First-principles data

With HSE06@PBE, we obtain for SnZnO2 (tin zinc oxide) (P4mm) (at 6 GPa) a calculated bandgap energy of 1.24 eV.

Calculations on TaZrC2 (tantalum zirconium carbide) (R-3m) with PBEsol yield a lowest zone-center optical phonon frequency (negative if imaginary) of 152.8 cm⁻¹.

With PBE, we obtain for cubic SrF2 (Fm-3m) (at 4 GPa) a unit-cell edge length a of 5.751 Å, a calculated density of 4.386 g cm⁻³, an average nearest-neighbor distance ⟨d_NN⟩ of 2.490 Å, a shortest F–X distance (X in the first shell) of 2.490 Å, a first-shell F bond distance (max.) of 2.490 Å and a volume change of -5.317 %. Measurements on SrF2 (Fm-3m) at ambient pressure find a density of 4.24 g/cm³ (theoretical full density). Measurements on SrF2 (fluorite type, Fm-3m) at ambient pressure find a = 5.784 Å.

Calculations on W3TaGe2Si6 (C2/m) with r²SCAN yield a density of electronic states g(E) within roughly 0.4 eV on either side of the Fermi level of 0.210 states/eV per atom.

Calculations on the Ru-Ni compound Ru7Ni (P4/mmm) with GFN1-xTB (tight binding) (remark: doubtful: it relaxed to a cell whose proportions differ from the given one's by over 8%) yield a cell volume per atom of 14.6 Å3/atom.

Calculations on γ-nickel with optB86b-vdW yield a bulk modulus B of 212 GPa. In experiments on it, the bulk modulus is 177.3 GPa (soft).

With HSE03, we obtain for In7PAs5Sb (R3m) a calculated bandgap energy of 0.00 eV.

Calculations on Si4CGe3 (Amm2) (+1.5% uniaxial strain along [100]) with PBEsol yield a unit-cell edge length a of 3.766 Å, a unit-cell parameter b of 7.466 Å, a lattice parameter c of 10.46 Å, a calculated density of 3.867 g cm⁻³, an average nearest-neighbor distance ⟨d_NN⟩ of 2.167 Å and a shortest Ge–X distance (X in the first shell) of 2.305 Å.